DFT results

Calculations on TaCoAl5 (space group P4/mmm) with PBEsol yield an electronic DOS in a window of about ±0.2 eV centered on the Fermi energy of 0.486 states/eV per atom, a modulus of rigidity (Hill average) of 76.75 GPa, an aggregate Young's modulus Y (VRH) of 193.4 GPa, an elastic stiffness coefficient c11 of 239.9 GPa, an elastic stiffness coefficient c12 of 64.46 GPa and an elastic stiffness coefficient c13 of 86.51 GPa.
With PBEsol, we obtain for GePb5C2 (space group R3m) (remark: without LO-TO splitting) a maximum zone-center phonon frequency (no LO-TO splitting) of 640 cm⁻¹.